r²SCAN run on 4H-SiC, C vacancy defect neighboring P on the Si site, 4H polytype, charge -1, on the C site with 4 Si at 1.89 Å and the Si site with 4 C at 1.89 to 1.90 Å, atom: P with 3 C at 1.86 to 1.88 Å, part of the defect (remark: the vacancy's electrons may be shared out unevenly) finished: P Bader charge q (ground state) = 1.16 e